Simulation summary

r²SCAN run on Au2 Ca8 Mg1 (C2/m) finished: magnesium electric field gradient (Vzz) = -0.88 ×10²¹ V/m², EFG asymmetry parameter η at the Mg site = 0.40, magnitude of CQ(Mg) = 4.22 MHz, maximum magnesium nuclear quadrupole resonance (NQR) frequency = 1.23 MHz
r²SCAN run on Bi2InO4F (C2/m) (remark: elastically unstable) finished: volumetric mass density = 9.08 g/cm^3
r²SCAN run on Cu1 Ir1 La2 Pd1 (P4/nmm) finished: L* = 77, color coordinate a* = 1, CIELAB b* = -1, metric chroma C*ab = 2
r2SCAN+rVV10 run on Ge4 Sn2 Te7 (R-3m) finished: ρλ figure of merit along the worst transport axis = 80.6 ×10⁻¹⁶ Ω m²